First-principles data

monoclinic Ag2TeS2 [C2/m], (11-1) facet by r2SCAN+rVV10 => WF 4.50 eV
Co4Ru3 [I4/mmm], (101) surface by r2SCAN => WF 4.46 eV